Relaxed structures from a DFT study of N on O's site in Al2O3 (C2/m)

They can include metastable forms and reference structures, such as a clean host or a free molecule. Learned potentials proposed many of the starting structures, and made any amorphous part.

A periodic cell (Al76NO113, charge -1), relaxed in HSE06:
190
Lattice="1.3533 11.64 -5.4554 -10.4556 5.82 -5.4297 3.1978 7.275 10.8979" pbc="T T T"
Al -8.445 14.552 -9.273
Al -8.442 17.46 -9.275
O -8.072 11.672 -7.591
O -8.052 14.56 -7.569
O -8.044 17.461 -7.567
Al -5.21 16.005 -7.056
Al -5.213 13.088 -7.049
O -4.244 11.653 -6.79
O -4.271 14.551 -6.772
Al -8.274 10.184 -6.444
Al -8.348 13.092 -6.424
Al -2.43 14.549 -6.444
Al -8.348 16.004 -6.43
N -6.517 10.185 -5.783
O -0.608 11.637 -5.816
O -6.511 13.144 -5.821
O -6.506 16.017 -5.813
O -6.507 18.916 -5.814
O -8.537 8.665 -5.064
O -2.592 10.184 -5.083
O -8.536 11.705 -5.065
O -2.584 13.106 -5.08
O -8.503 14.573 -5.068
O -2.586 16.01 -5.081
Al -6.661 8.787 -4.486
Al -0.768 10.187 -4.456
Al -6.66 11.583 -4.487
Al -0.761 13.098 -4.455
Al -6.659 14.532 -4.454
Al -6.658 17.453 -4.454
Al -6.662 5.836 -4.448
Al -6.664 20.366 -4.446
O -4.803 8.715 -4.087
O 1.073 10.187 -4.133
O -4.802 11.656 -4.088
O 1.067 13.089 -4.119
O -4.81 14.555 -4.12
O -4.816 17.46 -4.122
Al -3.877 7.269 -3.824
Al -3.895 10.185 -3.837
Al -3.875 13.101 -3.825
Al -3.879 16.007 -3.832
O -6.964 4.368 -3.308
O -6.963 7.283 -3.318
O -1.075 8.732 -3.32
O -7.018 10.185 -3.253
O -1.079 11.642 -3.318
O -6.963 13.087 -3.321
O -1.071 14.555 -3.317
O -6.966 16.001 -3.314
O -6.967 18.908 -3.313
O -6.973 21.818 -3.306
O -3.476 4.365 -2.124
O -3.471 7.269 -2.116
O -3.479 10.187 -2.121
O -3.471 13.104 -2.115
O -3.48 16.007 -2.124
O -3.484 18.915 -2.125
Al -0.644 5.816 -1.606
Al -6.567 7.28 -1.616
Al -0.676 8.737 -1.613
Al -6.566 10.184 -1.582
Al -0.675 11.644 -1.612
Al -6.57 13.087 -1.618
Al -0.67 14.553 -1.61
Al -6.568 15.998 -1.608
Al -0.665 17.464 -1.611
Al -6.572 18.908 -1.604
Al -6.576 21.817 -1.599
O 0.289 4.364 -1.321
O -5.629 5.823 -1.313
O 0.257 7.291 -1.322
O -5.628 8.728 -1.293
O 0.259 10.192 -1.322
O -5.629 11.641 -1.295
O 0.261 13.096 -1.318
O -5.633 14.545 -1.318
O 0.265 16.007 -1.32
O -5.633 17.455 -1.319
O -5.637 20.363 -1.316
Al -3.785 5.819 -0.986
Al -3.79 8.731 -0.99
Al -3.791 11.642 -0.988
Al 2.109 13.095 -1.001
Al -3.791 14.553 -0.983
Al -3.789 17.46 -0.986
Al -3.793 20.368 -0.983
O -1.948 2.916 -0.363
O -1.95 5.82 -0.361
O -1.963 8.737 -0.358
O -1.961 11.643 -0.357
O -7.864 13.09 -0.361
O -1.958 14.553 -0.358
O -1.958 17.462 -0.368
O -7.866 10.182 -0.341
O -3.942 7.275 0.38
O -3.946 10.188 0.383
O 1.957 11.644 0.362
O -3.946 13.097 0.383
O 1.959 14.545 0.365
O -3.947 16.005 0.373
O -3.948 18.915 0.373
O -3.951 21.82 0.379
Al -2.104 4.367 0.998
Al -2.114 7.278 1.003
Al -2.116 10.188 1.004
Al -8.02 11.634 1.01
Al -2.114 13.1 1.006
Al -2.109 16.011 1.012
Al -2.109 18.912 1.011
O -0.271 4.367 1.335
O -0.284 7.285 1.337
O -6.174 8.729 1.339
O -0.274 10.188 1.327
O -6.178 11.634 1.337
O -0.269 13.095 1.326
O -6.179 14.54 1.314
O -0.261 16.001 1.319
O -6.174 17.459 1.315
O -0.26 18.918 1.317
O -6.183 20.378 1.316
Al 0.662 2.904 1.612
Al 0.663 5.828 1.611
Al -5.237 7.275 1.623
Al 0.666 8.732 1.608
Al -5.24 10.184 1.628
Al 0.666 11.64 1.611
Al -5.244 13.091 1.625
Al 0.67 14.548 1.615
Al -5.25 15.998 1.612
Al 0.665 17.459 1.615
Al -5.251 18.92 1.612
O -2.424 5.822 2.138
O -2.429 8.735 2.141
O -2.421 11.643 2.141
O -2.416 14.551 2.139
O -2.393 17.461 2.132
O -2.414 20.373 2.136
O 1.049 2.907 3.325
O 1.05 5.823 3.324
O 1.065 8.731 3.317
O -4.843 10.181 3.335
O 1.07 11.638 3.317
O -4.854 13.083 3.331
O 1.091 14.542 3.316
O -4.874 15.971 3.308
O 1.095 17.46 3.314
O 1.094 20.376 3.315
Al -2.021 8.735 3.847
Al -2.019 11.647 3.848
Al -2.018 14.562 3.852
Al -2.029 17.461 3.878
O -1.086 7.28 4.133
O -1.082 10.189 4.132
O -6.998 11.631 4.144
O -1.076 13.098 4.128
O -7.001 14.532 4.144
O -1.046 15.995 4.109
Al 0.763 16.005 4.449
Al 0.763 18.915 4.45
Al 0.756 4.365 4.452
Al 0.759 7.274 4.453
Al 0.761 10.184 4.454
Al -5.151 11.64 4.474
Al 0.762 13.095 4.455
Al -5.152 14.551 4.476
O -3.313 8.73 5.092
O 2.594 10.181 5.071
O -3.312 11.628 5.091
O 2.595 13.087 5.076
O -3.315 14.501 5.08
O 2.59 16.001 5.079
O 0.604 5.818 5.82
O 0.609 8.73 5.817
O 0.61 11.634 5.819
O -5.308 13.072 5.834
O 0.613 14.537 5.821
Al 2.441 8.725 6.437
Al 2.442 11.638 6.443
Al 2.435 14.549 6.444
Al -3.465 10.188 6.457
O -1.617 10.182 6.777
O -1.614 13.09 6.779
Al -0.681 8.73 7.069
Al -0.684 11.637 7.068
O 2.13 7.269 7.571
O 2.144 10.182 7.578
O 2.141 13.092 7.582
Al 2.522 7.266 9.282
Al 2.554 10.186 9.289

A periodic cell (Al76NO113, charge +1), relaxed in HSE06:
190
Lattice="1.3533 11.64 -5.4554 -10.4556 5.82 -5.4297 3.1978 7.275 10.8979" pbc="T T T"
Al -8.415 14.55 -9.27
Al -8.442 17.466 -9.27
O -8.044 11.643 -7.562
O -8.024 14.555 -7.562
O -8.018 17.473 -7.569
Al -5.221 13.113 -7.051
Al -5.222 16.011 -7.054
O -4.283 14.561 -6.766
O -4.285 11.662 -6.744
Al -8.389 10.2 -6.442
Al -8.346 13.104 -6.426
Al -2.444 14.559 -6.445
Al -8.335 16.012 -6.429
O -6.58 10.203 -5.798
O -0.597 11.647 -5.826
O -6.515 13.094 -5.803
O -6.509 16.01 -5.803
O -6.506 18.923 -5.811
O -8.557 8.735 -5.06
O -2.516 10.22 -5.062
O -2.594 13.099 -5.077
O -8.497 14.552 -5.064
O -2.603 16.013 -5.083
O -8.514 11.644 -5.05
O -4.669 8.73 -4.698
Al -6.673 5.811 -4.45
Al -6.794 8.733 -4.509
Al -0.77 13.099 -4.454
Al -0.72 10.196 -4.442
Al -6.678 11.654 -4.445
Al -6.668 14.557 -4.437
Al -6.661 17.462 -4.44
Al -6.659 20.37 -4.445
O 1.101 10.183 -4.128
O -4.817 11.651 -4.147
O 1.064 13.091 -4.13
O -4.826 14.562 -4.117
O -4.818 17.466 -4.117
Al -3.822 7.211 -3.895
Al -3.825 10.252 -3.893
Al -3.889 13.116 -3.832
Al -3.885 16.013 -3.821
O -6.967 4.371 -3.309
O -6.875 7.319 -3.333
O -1.045 8.729 -3.323
O -6.875 10.146 -3.33
O -1.061 11.643 -3.312
O -6.967 13.092 -3.303
O -1.078 14.553 -3.313
O -6.972 16.009 -3.302
O -6.971 18.919 -3.305
O -6.971 21.821 -3.304
O -3.543 7.317 -2.187
O -3.541 10.151 -2.185
O -3.492 4.377 -2.134
O -3.488 13.091 -2.124
O -3.473 15.999 -2.112
O -3.469 18.907 -2.121
Al -0.672 5.828 -1.612
Al -6.566 7.284 -1.599
Al -0.653 8.737 -1.615
Al -6.564 10.189 -1.597
Al -0.656 11.646 -1.607
Al -6.573 13.101 -1.594
Al -0.675 14.551 -1.604
Al -6.567 16.005 -1.596
Al -0.677 17.458 -1.613
Al -6.548 18.906 -1.602
Al -6.537 21.817 -1.605
O 0.245 4.367 -1.32
O -5.641 5.826 -1.32
O 0.271 7.278 -1.321
O -5.631 8.736 -1.326
O 0.281 10.192 -1.325
O -5.635 11.646 -1.315
O 0.272 13.102 -1.32
O -5.631 14.55 -1.305
O 0.262 16.005 -1.317
O -5.619 17.451 -1.308
O -5.612 20.36 -1.311
Al -3.808 5.828 -1
Al -3.799 8.734 -0.993
Al -3.798 11.64 -0.996
Al 2.114 13.101 -0.997
Al -3.792 14.548 -0.975
Al -3.783 17.455 -0.976
Al -3.774 20.364 -0.989
O -1.972 2.919 -0.362
O -1.981 5.843 -0.384
O -1.969 8.736 -0.39
O -7.862 10.184 -0.357
O -1.968 11.628 -0.382
O -7.867 13.09 -0.35
O -1.957 14.544 -0.339
O -1.952 17.452 -0.339
O -3.955 7.283 0.349
O -3.949 10.19 0.349
O 1.963 11.644 0.36
O -3.939 13.102 0.389
O 1.958 14.551 0.366
O -3.937 15.999 0.401
O -3.928 18.896 0.392
O -3.935 21.822 0.372
Al -2.137 4.371 1.001
Al -2.122 7.28 0.989
Al -2.112 10.188 0.986
Al -8.018 11.636 1.009
Al -2.108 13.099 1.014
Al -2.108 16.002 1.017
Al -2.1 18.907 1.015
O -0.302 4.381 1.324
O -0.286 7.284 1.318
O -6.167 8.73 1.33
O -0.273 10.184 1.314
O -6.175 11.634 1.33
O -0.268 13.088 1.324
O -6.182 14.544 1.338
O -6.172 17.457 1.338
O -0.264 18.911 1.329
O -6.149 20.369 1.335
O -0.273 16 1.354
Al 0.608 2.919 1.622
Al 0.641 5.83 1.614
Al -5.231 7.277 1.625
Al 0.662 8.731 1.608
Al -5.232 10.184 1.617
Al 0.669 11.634 1.606
Al -5.246 13.09 1.62
Al 0.665 14.543 1.614
Al -5.248 15.999 1.63
Al 0.666 17.455 1.615
Al -5.23 18.907 1.625
O -2.44 5.828 2.133
O -2.434 8.734 2.122
O -2.422 11.639 2.13
O -2.42 20.366 2.14
O -2.374 14.573 2.193
O -2.372 17.432 2.194
O 1.068 2.916 3.312
O 1.071 5.814 3.314
O 1.069 8.723 3.313
O -4.828 10.182 3.325
O 1.07 11.634 3.313
O -4.844 13.092 3.327
O 1.009 14.568 3.336
O -4.862 16.006 3.342
O 1.009 17.436 3.339
O 1.067 20.374 3.317
Al -2.022 8.721 3.832
Al -2.018 11.618 3.838
Al -2.052 14.503 3.909
Al -2.055 17.503 3.911
O -1.087 7.268 4.124
O -1.081 10.17 4.125
O -6.978 11.641 4.143
O -1.084 13.069 4.149
O -7.007 14.551 4.14
Al 0.763 10.175 4.449
Al 0.754 4.366 4.458
Al 0.756 7.272 4.452
Al -5.141 11.633 4.464
Al 0.774 13.077 4.45
Al -5.187 14.535 4.451
Al 0.834 16.002 4.506
Al 0.768 18.928 4.453
N -1.157 16.004 4.674
O -3.306 8.725 5.092
O 2.594 10.18 5.077
O -3.313 11.642 5.087
O 2.613 13.083 5.067
O -3.381 14.535 5.097
O 2.629 16.001 5.076
O 0.602 5.812 5.82
O 0.604 8.725 5.813
O 0.611 11.636 5.815
O -5.308 13.097 5.841
O 0.685 14.511 5.833
Al 2.433 8.725 6.44
Al 2.444 11.633 6.438
Al -3.463 10.179 6.452
Al 2.484 14.537 6.451
O -1.617 13.088 6.745
O -1.625 10.177 6.774
Al -0.684 8.726 7.063
Al -0.687 11.624 7.055
O 2.118 7.265 7.577
O 2.122 10.182 7.574
O 2.143 13.091 7.578
Al 2.531 7.269 9.28
Al 2.51 10.186 9.282

A periodic cell (Al76NO113, charge +3), relaxed in HSE06:
190
Lattice="1.3533 11.64 -5.4554 -10.4556 5.82 -5.4297 3.1978 7.275 10.8979" pbc="T T T"
Al -8.437 14.562 -9.278
Al -8.455 17.476 -9.269
O -8.058 14.555 -7.563
O -8.037 17.473 -7.571
O -8.078 11.641 -7.543
Al -5.251 16.005 -7.072
Al -5.234 13.095 -7.033
O -4.289 11.64 -6.756
O -4.297 14.558 -6.754
Al -2.471 14.527 -6.502
Al -8.354 10.185 -6.411
Al -8.356 13.103 -6.419
Al -8.355 16.015 -6.437
O -0.599 11.582 -5.896
O -6.527 10.19 -5.781
O -6.526 13.098 -5.794
O -6.519 16.001 -5.801
O -6.506 18.915 -5.802
O -2.569 15.982 -5.175
O -2.589 10.187 -5.101
O -8.526 14.543 -5.062
O -8.53 8.747 -5.048
O -8.524 11.64 -5.046
O -2.547 13.133 -5.045
Al -0.719 12.899 -4.659
Al -0.761 10.126 -4.483
Al -6.67 5.829 -4.43
Al -6.67 8.736 -4.42
Al -6.669 11.647 -4.427
Al -6.69 14.551 -4.442
Al -6.69 17.468 -4.446
Al -6.648 20.358 -4.426
O -4.816 8.735 -4.11
O 1.071 10.197 -4.141
O -4.809 11.666 -4.117
O 1.008 13.13 -4.103
O -4.813 14.562 -4.099
O -4.838 17.494 -4.137
Al -3.931 16.038 -4.048
Al -3.887 10.197 -3.859
Al -3.881 7.276 -3.837
Al -3.868 13.107 -3.806
O -1.073 11.646 -3.367
O -6.989 4.368 -3.311
O -6.97 7.282 -3.293
O -1.084 8.715 -3.344
O -6.96 10.196 -3.291
O -6.965 13.109 -3.301
O -6.976 16.007 -3.31
O -6.969 18.905 -3.297
O -6.968 21.817 -3.309
O -1.242 15.051 -3.039
N -1.699 16.406 -2.733
O -3.087 16.252 -2.429
O -3.471 10.213 -2.153
O -3.437 4.359 -2.14
O -3.479 7.277 -2.113
O -3.443 13.135 -2.094
O -3.418 18.929 -2.097
Al -0.632 8.752 -1.668
Al -0.653 5.822 -1.625
Al -6.571 7.277 -1.591
Al -6.543 10.198 -1.593
Al -0.689 11.649 -1.645
Al -6.544 13.111 -1.605
Al -6.565 16.007 -1.61
Al -6.55 18.899 -1.599
Al -6.562 21.8 -1.604
O 0.263 10.211 -1.351
O 0.263 13.098 -1.37
O -5.561 14.579 -1.354
Al -0.601 14.575 -1.402
O -5.562 17.436 -1.362
O 0.231 4.355 -1.281
O -5.64 5.807 -1.304
O 0.243 7.285 -1.3
O -5.62 8.729 -1.3
O -5.605 11.659 -1.311
Al -0.667 17.344 -1.342
O -5.612 20.351 -1.315
O 0.379 15.987 -1.191
Al -3.817 5.821 -1.032
Al -3.803 8.775 -1.049
Al -3.778 11.629 -0.99
Al 2.133 13.096 -1
Al -3.778 20.408 -0.972
Al -3.793 17.573 -0.886
Al -3.812 14.433 -0.826
O -1.958 8.78 -0.446
O -1.958 11.662 -0.363
O -7.841 13.106 -0.371
O -1.937 2.856 -0.335
O -1.945 5.834 -0.29
O -7.831 10.185 -0.344
O -1.986 14.586 -0.314
O -2.005 17.468 -0.236
O -3.961 15.998 0.309
O -3.891 7.206 0.437
O -3.934 10.182 0.359
O 1.947 11.644 0.351
O -3.943 13.075 0.423
O 1.979 14.535 0.373
O -3.961 18.934 0.411
O -3.944 21.827 0.376
Al -2.095 4.311 0.788
Al -2.067 7.47 0.791
Al -2.115 10.24 0.999
Al -7.997 11.631 1.009
Al -2.104 13.092 1.064
Al -2.132 16.015 1.096
Al -2.122 18.935 1.068
O -0.344 7.25 1.343
O -6.153 8.727 1.346
O -0.286 10.183 1.3
O -6.164 11.629 1.337
O -0.268 13.112 1.305
O -6.16 14.544 1.31
O -0.277 16.001 1.342
O -6.172 17.46 1.315
O -0.266 18.894 1.312
O -6.185 20.383 1.34
O -0.369 4.391 1.392
Al 0.642 2.931 1.625
Al 0.654 5.823 1.625
Al 0.636 8.724 1.608
Al -5.221 10.184 1.628
Al 0.656 11.638 1.599
Al 0.693 14.551 1.627
Al -5.25 16.006 1.621
Al 0.69 17.448 1.612
Al -5.267 18.927 1.649
Al -5.225 7.286 1.655
Al -5.256 13.084 1.66
O -2.421 8.722 2.086
O -2.42 11.642 2.155
O -2.452 14.551 2.172
O -2.468 17.464 2.192
O -2.424 20.384 2.159
O 1.075 2.912 3.316
O 1.084 5.812 3.316
O 1.031 8.702 3.307
O -4.801 10.19 3.331
O 1.048 11.62 3.305
O 1.073 14.531 3.327
O -4.874 16.008 3.337
O 1.068 17.43 3.31
O 1.057 20.348 3.314
O -4.845 13.098 3.353
Al -2.056 8.694 3.816
Al -2.021 11.62 3.868
Al -2.025 14.539 3.881
Al -2.031 17.451 3.888
O -1.15 7.19 4.037
O -1.107 10.143 4.121
O -6.972 11.609 4.138
O -1.088 13.081 4.138
O -1.087 15.997 4.145
O -7 14.526 4.163
Al 0.767 7.258 4.444
Al 0.742 10.166 4.437
Al 0.758 13.072 4.447
Al 0.734 18.863 4.407
Al 0.841 4.36 4.473
Al -5.137 11.641 4.48
Al -5.149 14.55 4.486
Al 0.756 15.976 4.45
O -3.308 8.722 5.111
O 2.6 10.169 5.057
O -3.315 11.648 5.108
O 2.608 13.066 5.071
O -3.327 14.563 5.112
O 2.595 15.985 5.07
O 0.626 5.832 5.816
O 0.594 8.706 5.794
O 0.609 11.621 5.802
O -5.318 13.115 5.845
O 0.61 14.532 5.816
Al 2.445 8.717 6.408
Al 2.436 11.628 6.424
Al 2.439 14.528 6.423
Al -3.46 10.193 6.46
O -1.619 10.185 6.791
O -1.622 13.095 6.794
Al -0.69 8.721 7.047
Al -0.678 11.64 7.049
O 2.149 7.271 7.552
O 2.139 10.166 7.559
O 2.133 13.081 7.577
Al 2.573 7.236 9.237
Al 2.558 10.159 9.25

A periodic cell (Al76NO113, charge +2, net moment 1 μB), relaxed in HSE06:
190
Lattice="1.3533 11.64 -5.4554 -10.4556 5.82 -5.4297 3.1978 7.275 10.8979" pbc="T T T"
Al -8.437 14.554 -9.265
Al -8.435 17.455 -9.269
O -8.047 14.543 -7.552
O -8.028 17.453 -7.562
O -8.056 11.643 -7.537
Al -5.241 15.998 -7.073
Al -5.221 13.093 -7.029
O -4.291 11.631 -6.765
O -4.288 14.555 -6.758
Al -2.434 14.522 -6.514
Al -8.349 10.182 -6.413
Al -8.353 13.096 -6.406
Al -8.348 16.004 -6.427
O -6.521 10.19 -5.783
O -0.609 11.627 -5.822
O -6.511 13.102 -5.78
O -6.507 15.992 -5.792
O -6.517 18.911 -5.802
O -2.579 15.966 -5.215
O -8.519 8.745 -5.057
O -2.599 10.174 -5.089
O -2.599 13.083 -5.094
O -8.518 14.535 -5.05
O -8.516 11.644 -5.041
Al -0.762 10.163 -4.468
Al -0.762 13.029 -4.474
Al -6.666 5.826 -4.441
Al -6.67 8.733 -4.427
Al -6.662 11.645 -4.423
Al -6.678 14.553 -4.43
Al -6.692 17.47 -4.442
Al -6.666 20.367 -4.434
O -4.821 8.73 -4.114
O 1.079 10.182 -4.127
O -4.812 11.662 -4.103
O 1.074 13.082 -4.136
O -4.79 14.584 -4.055
Al -3.902 16.056 -4.088
O -4.844 17.496 -4.131
Al -3.884 7.274 -3.841
Al -3.89 10.191 -3.849
Al -3.857 13.105 -3.807
O -6.984 4.367 -3.313
O -6.972 7.275 -3.3
O -1.08 8.716 -3.336
O -6.965 10.192 -3.291
O -1.09 11.607 -3.319
O -6.956 13.109 -3.292
O -1.087 14.46 -3.34
O -6.971 16.009 -3.302
O -6.971 18.912 -3.296
O -6.981 21.823 -3.305
N -1.621 16.928 -2.932
O -2.88 16.505 -2.605
O -3.443 4.362 -2.17
O -3.484 7.268 -2.119
O -3.491 10.184 -2.138
O -3.487 13.107 -2.079
O -3.472 18.984 -2.088
Al -0.64 8.737 -1.656
Al -0.672 5.811 -1.6
Al -6.581 7.266 -1.593
Al -6.567 10.186 -1.588
Al -0.672 11.63 -1.616
Al -6.546 13.102 -1.595
Al -0.666 14.52 -1.632
Al -6.555 16.01 -1.604
Al -6.546 18.911 -1.599
Al -6.576 21.823 -1.598
O -5.551 17.443 -1.366
Al -0.647 17.413 -1.367
O 0.255 4.359 -1.297
O -5.639 5.803 -1.304
O 0.246 7.273 -1.291
O -5.639 8.72 -1.299
O 0.271 10.185 -1.324
O -5.623 11.642 -1.294
O 0.265 13.078 -1.32
O -5.564 14.573 -1.339
O 0.29 15.96 -1.29
O -5.629 20.374 -1.302
Al -3.794 5.799 -1.039
Al -3.818 8.743 -1.028
Al -3.79 11.596 -0.989
Al 2.112 13.089 -1.004
Al -3.792 20.436 -0.967
Al -3.783 17.617 -0.885
Al -3.831 14.378 -0.785
O -1.955 2.883 -0.395
O -1.963 8.762 -0.426
O -1.966 11.643 -0.355
O -7.845 13.102 -0.36
O -1.996 14.581 -0.404
O -1.96 5.828 -0.284
O -7.86 10.184 -0.345
O -1.998 17.479 -0.254
O -3.954 15.996 0.274
O -3.919 7.232 0.421
O -3.944 10.171 0.371
O 1.952 11.631 0.363
O -3.949 13.049 0.448
O 1.964 14.543 0.366
O -3.959 18.944 0.423
O -3.947 21.831 0.382
Al -2.083 7.422 0.806
Al -2.148 4.234 0.932
Al -2.119 10.212 1.005
Al -8.017 11.633 1.017
Al -2.092 13.068 1.045
Al -2.112 16.012 1.042
Al -2.12 18.936 1.073
O -6.173 8.737 1.343
O -0.287 10.171 1.312
O -6.181 11.631 1.341
O -0.272 13.095 1.317
O -6.151 14.546 1.307
O -0.272 16.012 1.32
O -6.159 17.461 1.309
O -0.272 18.897 1.316
O -6.183 20.378 1.349
O -0.352 4.372 1.378
O -0.346 7.239 1.358
Al 0.635 2.907 1.614
Al 0.647 5.802 1.622
Al 0.636 8.711 1.613
Al -5.237 10.188 1.631
Al 0.657 11.628 1.604
Al 0.672 14.55 1.609
Al -5.236 16.008 1.614
Al 0.686 17.456 1.633
Al -5.24 7.298 1.655
Al -5.272 13.079 1.676
Al -5.265 18.927 1.662
O -2.424 8.702 2.1
O -2.432 14.549 2.129
O -2.419 11.628 2.154
O -2.465 17.451 2.173
O -2.422 20.385 2.161
O 1.063 2.903 3.313
O 1.063 5.808 3.321
O 1.052 8.709 3.309
O -4.819 10.211 3.334
O 1.057 11.626 3.306
O 1.064 14.542 3.315
O -4.847 16.01 3.325
O 1.074 17.45 3.328
O 1.064 20.345 3.296
O -4.831 13.102 3.354
Al -2.047 8.712 3.826
Al -2.019 11.625 3.864
Al -2.029 14.543 3.853
Al -2.031 17.45 3.874
O -1.105 7.245 4.092
O -1.095 10.157 4.12
O -6.988 11.636 4.145
O -1.089 13.088 4.125
O -6.985 14.539 4.137
O -1.089 15.995 4.131
Al 0.772 7.266 4.45
Al 0.755 10.173 4.439
Al 0.761 13.084 4.441
Al 0.784 4.346 4.46
Al -5.147 11.656 4.486
Al -5.151 14.556 4.481
Al 0.756 15.991 4.456
Al 0.747 18.899 4.456
O -3.312 8.73 5.108
O 2.61 10.176 5.059
O -3.311 11.642 5.104
O 2.611 13.072 5.071
O -3.322 14.562 5.098
O 2.59 15.993 5.077
O 0.602 5.825 5.814
O 0.606 8.718 5.801
O 0.613 11.627 5.796
O -5.301 13.099 5.838
O 0.61 14.53 5.814
Al 2.444 8.723 6.428
Al 2.44 11.636 6.431
Al 2.438 14.539 6.433
Al -3.459 10.193 6.459
O -1.62 10.182 6.776
O -1.624 13.096 6.777
Al -0.689 8.721 7.044
Al -0.683 11.64 7.032
O 2.143 7.275 7.571
O 2.152 10.177 7.558
O 2.141 13.085 7.586
Al 2.53 7.267 9.284
Al 2.547 10.171 9.262

A periodic cell (Al76NO113, charge +1), relaxed in HSE06:
190
Lattice="1.3533 11.64 -5.4554 -10.4556 5.82 -5.4297 3.1978 7.275 10.8979" pbc="T T T"
Al -8.442 14.553 -9.258
Al -8.439 17.453 -9.269
O -8.039 17.447 -7.561
O -8.042 11.648 -7.549
O -8.044 14.545 -7.55
Al -5.239 15.994 -7.067
Al -5.221 13.089 -7.038
O -4.291 11.628 -6.769
O -4.288 14.548 -6.765
Al -2.43 14.533 -6.502
Al -8.346 10.19 -6.427
Al -8.356 13.098 -6.408
Al -8.361 15.997 -6.422
O -6.516 10.194 -5.796
O -0.611 11.632 -5.82
O -6.504 13.107 -5.78
O -6.516 15.987 -5.796
O -6.523 18.91 -5.811
O -2.584 15.968 -5.229
O -8.509 8.743 -5.068
O -2.599 10.175 -5.084
O -2.602 13.083 -5.094
O -8.509 11.649 -5.045
O -8.525 14.528 -5.045
Al -0.766 10.165 -4.453
Al -0.764 13.05 -4.475
Al -6.665 5.825 -4.444
Al -6.665 8.737 -4.437
Al -6.655 11.652 -4.43
Al -6.666 14.565 -4.429
Al -6.692 17.47 -4.447
Al -6.669 20.371 -4.436
O -4.864 17.501 -4.158
O -4.82 8.736 -4.125
O 1.076 10.182 -4.125
O -4.805 11.671 -4.101
O 1.077 13.083 -4.136
O -4.765 14.623 -4.037
Al -3.848 16.102 -4.037
Al -3.886 7.277 -3.85
Al -3.889 10.195 -3.838
Al -3.856 13.125 -3.806
O -6.982 4.366 -3.312
O -6.972 7.278 -3.309
O -1.076 8.715 -3.314
O -6.962 10.197 -3.302
O -1.087 11.615 -3.319
O -6.94 13.116 -3.295
O -1.1 14.47 -3.339
O -6.975 16.013 -3.3
O -6.972 18.916 -3.297
O -6.986 21.83 -3.303
O -2.83 16.673 -2.66
O -3.445 4.355 -2.184
O -3.481 7.265 -2.139
O -3.486 10.168 -2.128
O -3.489 13.099 -2.077
O -3.5 19.061 -2.109
Al -0.679 5.819 -1.594
Al -6.579 7.266 -1.599
Al -0.684 8.722 -1.607
Al -6.571 10.185 -1.594
Al -0.674 11.63 -1.615
Al -6.542 13.104 -1.596
Al -0.666 14.534 -1.641
Al -6.538 16.017 -1.608
Al -6.528 18.913 -1.601
Al -6.584 21.835 -1.595
Al -0.631 17.421 -1.496
O -5.522 17.445 -1.388
O 0.264 4.368 -1.309
O -5.64 5.802 -1.329
O 0.251 7.273 -1.29
O -5.644 8.723 -1.316
O 0.254 10.175 -1.316
O -5.625 11.64 -1.297
O 0.263 13.083 -1.325
O -5.56 14.572 -1.338
O 0.296 15.961 -1.281
O -5.641 20.39 -1.293
Al -3.787 5.796 -1.053
Al -3.812 8.712 -1.001
Al -3.789 11.582 -0.983
Al 2.108 13.089 -1.007
Al -3.708 17.625 -0.995
Al -3.801 20.453 -0.965
Al -3.822 14.375 -0.79
O -1.953 2.887 -0.385
O -1.985 8.716 -0.36
O -1.966 11.635 -0.355
O -7.841 13.108 -0.361
O -1.988 14.57 -0.408
O -1.977 5.819 -0.325
O -7.863 10.186 -0.348
O -1.953 17.488 -0.301
O -3.931 15.992 0.248
O -3.99 7.27 0.36
O -3.956 10.178 0.377
O 1.947 11.627 0.363
O -3.948 13.046 0.446
O 1.966 14.54 0.366
O -3.94 18.935 0.392
O -3.951 21.839 0.388
Al -2.152 4.281 0.983
Al -2.213 7.275 0.986
Al -2.127 10.165 1.008
Al -8.019 11.638 1.017
Al -2.089 13.054 1.04
Al -2.097 16.012 1.003
Al -2.109 18.933 1.041
O -6.188 8.747 1.335
O -0.292 10.159 1.32
O -6.185 11.637 1.341
O -0.268 13.087 1.317
O -6.139 14.555 1.302
O -0.267 16.005 1.325
O -6.144 17.463 1.297
O -0.267 18.907 1.329
O -6.173 20.373 1.347
O -0.322 4.359 1.358
O -0.374 7.214 1.383
Al 0.647 2.903 1.608
Al 0.647 5.798 1.619
Al -5.256 7.296 1.642
Al 0.61 8.685 1.61
Al -5.244 10.189 1.635
Al 0.653 11.614 1.604
Al 0.673 14.544 1.608
Al -5.209 16.015 1.592
Al 0.68 17.457 1.623
Al -5.238 18.925 1.641
Al -5.27 13.082 1.672
O -2.458 8.715 2.141
O -2.426 14.548 2.116
O -2.454 17.447 2.147
O -2.415 11.617 2.15
O -2.426 20.378 2.154
N -2.801 5.585 2.318
O 1.069 2.901 3.31
O 1.07 5.807 3.321
O 1.057 8.709 3.305
O -4.838 10.234 3.34
O 1.061 11.626 3.305
O 1.068 14.543 3.315
O -4.836 16.015 3.311
O 1.073 17.452 3.325
O 1.069 20.351 3.301
O -4.834 13.11 3.352
Al -2.036 8.71 3.848
Al -2.026 14.542 3.838
Al -2.017 11.623 3.859
Al -2.03 17.448 3.852
O -1.079 7.259 4.131
O -1.086 10.162 4.129
O -6.996 11.648 4.15
O -1.086 13.087 4.118
O -6.983 14.551 4.137
O -1.088 15.995 4.124
Al 0.765 10.172 4.436
Al 0.769 13.083 4.439
Al 0.778 4.347 4.459
Al 0.773 7.269 4.452
Al -5.153 11.667 4.487
Al -5.147 14.566 4.473
Al 0.756 15.994 4.455
Al 0.748 18.904 4.457
O -3.311 8.746 5.113
O 2.623 10.182 5.055
O -3.311 11.646 5.101
O 2.621 13.071 5.066
O -3.318 14.562 5.088
O 2.586 15.999 5.087
O 0.612 5.829 5.82
O 0.62 8.731 5.808
O 0.621 11.632 5.794
O -5.302 13.101 5.837
O 0.614 14.531 5.811
Al 2.454 8.733 6.429
Al 2.453 11.641 6.431
Al 2.443 14.543 6.444
Al -3.46 10.191 6.461
O -1.62 10.181 6.772
O -1.623 13.096 6.763
Al -0.68 8.726 7.049
Al -0.682 11.64 7.023
O 2.15 7.286 7.572
O 2.162 10.185 7.559
O 2.15 13.086 7.583
Al 2.526 7.28 9.287
Al 2.542 10.185 9.271
